First-principles data

(110) face of silicon capped with hydrogen atoms, reaction Ge2H6(g) + H* → GeH3* + GeH4(g) (exchange with a surface group; the molecule's Ge atom gives one of its own H atoms to the leaving group, and takes the surface's) at a surface Si atom, 1.25 nm² cell
functional: rev-vdW-DF2//r2SCAN+rVV10
remark: not checked against measurements; a lower path may exist
Ea from the adsorbed state: 1.35 eV
saddle-point energy relative to the separated reactants: 1.11 eV
reverse barrier from the adsorbed products: 1.34 eV
overall reaction barrier, maximum energy rise from any state to a subsequent state, including product desorption: 1.35 eV

hydroxylated α-Al2O3(0001), with 15.3 bridging OH per nm², reaction O-H* + Si(OEt)4 → O-Si(OEt)3* + EtOH (first ligand exchange), 1.37 nm² cell
functional: ωB97M-V//r2SCAN+rVV10
remark: r2SCAN+rVV10 missed its lab check on barriers; a lower path may exist; the saddle covers only part of the step
Ea from the adsorbed state: 0.89 eV
saddle-point energy relative to the separated reactants: -0.25 eV
reverse barrier from the adsorbed products: 1.37 eV
overall reaction barrier, maximum energy rise from any state to a subsequent state, including product desorption: 0.89 eV

hydroxylated monoclinic-phase HfO2 (-111), OH site density 2.3 per nm² terminal plus 2.3 per nm² bridging, reaction O-H* + TiCl4 → O-TiCl3* + HCl (first ligand exchange), 1.31 nm² cell
functional: RPBE//r2SCAN+rVV10
remark: r2SCAN+rVV10 missed its lab check on barriers; a lower path may exist
Ea from the adsorbed state: 0.63 eV
saddle-point energy relative to the separated reactants: 0.50 eV
reverse barrier from the adsorbed products: 0.83 eV

model SiOCH: methylated a-SiO2, 2.8 Si-CH3 nm⁻², 1.4 OH nm⁻², reaction O-H* + Mo(NtBu)2(NMe2)2 → O-Mo(NtBu)(NHtBu)(NMe2)2* (Mo(NtBu)2(NMe2)2 = bis(tert-butylimido)bis(dimethylamido)molybdenum), 1.45 nm² cell
functional: optB88-vdW//r2SCAN+rVV10
remark: r2SCAN+rVV10 missed its lab check on barriers; one patch of a glass that a learned potential made; the slab may have a lower form
activation barrier relative to the adsorbed state: 0.35 eV
ETS − E(separated reactants): -0.98 eV

clean Ru(0001), reaction SiH2Cl* → SiH2* + Cl* (further dissociation; following SiH2Cl2 → SiH2Cl* + Cl*; the grafted Si is bonded to three Ru of the surface), 1.01 nm² cell
functional: rev-vdW-DF2//r2SCAN+rVV10
remark: not checked against measurements; a ligand had already left the adsorbed group, unlike in the equation; the starting fragment isn't quite the equation's
reaction barrier: 0.15 eV
reverse barrier height Eb,rev: 0.52 eV

β-Si3N4(0001) with 6.0 NH2 and 6.0 NH per nm², reaction N-H* + SiMe3Cl → N-SiMe2Cl* + CH4 (first ligand exchange), 1.50 nm² cell
functional: ωB97M-V//r2SCAN+rVV10 with a CCSD(T) cluster correction
remark: r2SCAN+rVV10 missed its lab check on barriers; a higher saddle may lie on the way
Ea from the adsorbed state: 2.39 eV
saddle-point energy relative to the separated reactants: 1.92 eV
reverse barrier from the adsorbed products: 3.21 eV
overall reaction barrier, maximum energy rise from any state to a subsequent state, including product desorption: 2.39 eV

Si0.5Ge0.5(100)-(2×1):H (one H per dimer atom), etch step (*Si)2SiH2 + H(g) → (*Si)SiH3 + *Si• (H• breaking the Si-Si back bond; once the site has reacted with 1 H2), at a site with one Si that starts bonded to H at 1.49, H at 1.49, Si at 2.35 and Si at 2.35 Å, whose 2.35 Å bond breaks, 1.22 nm² cell
functional: r2SCAN+rVV10
remark: this method missed its lab check on barriers; for an etchant aimed at that atom, though a free one may go elsewhere; no saddle was found; one random arrangement of the alloy; semilocal DFT tends to lower or remove radicals' barriers
Ea from the start of the path: 0.00 eV

amorphous Ta2O5 surface bearing 4.7 OH groups per nm², reaction Hf(NO3)4 → Hf(NO3)3* + NO3* (with one of the surface's OH pulled off it and onto the Hf), 1.27 nm² cell
functional: HSE06-D3(BJ)//r2SCAN+rVV10
remark: r2SCAN+rVV10 missed its lab check on barriers; one patch of a glass that a learned potential made; the slab has a lower form
activation barrier relative to the adsorbed state: 1.42 eV
ETS − E(separated reactants): -1.07 eV

clean Si(001)-2×1, with one P atom in the nearest like top site that isn't bonded to the site, reaction BH3(g) → BH2* + H* (dissociative adsorption) at the two atoms of one dimer (bare Si and bare Si), 2.36 nm² cell
functional: HSE06-D3(BJ)//r2SCAN+rVV10
remark: r2SCAN+rVV10 missed its lab check on barriers
Ea from the adsorbed state: 0.07 eV
saddle-point energy relative to the separated reactants: -2.12 eV
reverse barrier height Eb,rev: 0.03 eV

H-terminated 4H-SiC(0001) with bilayer steps, reaction H(g) + H* → H2(g) (abstraction by a radical) at a surface C atom at a step's edge, 2.62 nm² cell
functional: r2SCAN+rVV10
remark: this method missed its lab check on barriers
Ea from the adsorbed state: 0.20 eV
saddle-point energy relative to the separated reactants: 0.11 eV
reverse barrier from the adsorbed products: 0.41 eV
overall reaction barrier, maximum energy rise from any state to a subsequent state, including product desorption: 0.20 eV

fluorinated monoclinic ZrO2(-111), with 18.0 F per nm², etch step HCl(g) → Cl (on 1 Zr) + H (on 1 O) (HCl splitting its H-Cl bond, starting over Zr and O), 1.33 nm² cell
functional: rev-vdW-DF2//r2SCAN+rVV10
remark: not checked against measurements; a higher saddle may lie on the way; the saddle covers only a later part of the step; the surface is metastable, as it has a lower form
Ea (from the adsorbed state): 0.98 eV
relative TS energy (separated reactants = 0): 0.68 eV
overall activation energy (maximum energy increase from any state to any subsequent state): 0.98 eV

clean Ag(111), etch step NF3(g) → F (on 3 Ag) + NF2 (near the surface, with no covalent bond to it) (NF3 breaking its N-F bond), 1.15 nm² cell
functional: r2SCAN+rVV10
remark: not checked against measurements; a structure isn't fully relaxed; the path was followed in a higher electronic state
Ea from the adsorbed state: 0.20 eV
transition-state energy vs. reactants at infinite separation: -0.01 eV
transition-state energy relative to the final state, ETS − EFS: 1.41 eV
overall energy barrier (largest energy rise from any state to any later state): 0.20 eV

clean (110) face of GaSb, reaction Be (adatom) + Ga (top layer) → Be (top layer) + Ga (adatom) (an adatom's exchange into the top layer), 1.58 nm² cell
functional: rev-vdW-DF2//r2SCAN+rVV10
remark: not checked against measurements
reaction barrier: 0.11 eV
reverse barrier height Eb,rev: 0.85 eV

bare C54-TiSi2(001) slab, reaction Mo(NMe2)4 → C8H23MoN4* + H* (by C-H scission; Mo(NMe2)4 = tetrakis(dimethylamido)molybdenum), 1.57 nm² cell
functional: rev-vdW-DF2//r2SCAN+rVV10
remark: r2SCAN+rVV10 missed its lab check on barriers; other bonds change too; the slab has a lower form
activation barrier relative to the adsorbed state: 0.71 eV
ETS − E(separated reactants): -3.56 eV

Cu2O(100) with a bridging OH density of 5.6 nm⁻², as a model of the native oxide on Cu, reaction HfCp(OMe)3 → Hf(C5H5)(OMe)2* + OMe* (with one of the surface's OH pulled off it and onto the Hf, so that the unit has no bond to the surface; HfCp(OMe)3 = (cyclopentadienyl)trimethoxohafnium), 1.43 nm² cell
functional: HSE06-D3(BJ)//r2SCAN+rVV10
remark: r2SCAN+rVV10 missed its lab check on barriers
activation barrier relative to the adsorbed state: 0.57 eV
ETS − E(separated reactants): -0.75 eV

clean Cu(111), reaction Mo(NMe2)4 → Mo(NMe2)3* + NMe2* (Mo(NMe2)4 = tetrakis(dimethylamido)molybdenum), 0.88 nm² cell
functional: r2SCAN+rVV10
remark: this method missed its lab check on barriers; crowded by its periodic images; the saddle may be that of another motion
activation barrier relative to the adsorbed state: 0.54 eV
ETS − E(separated reactants): -1.31 eV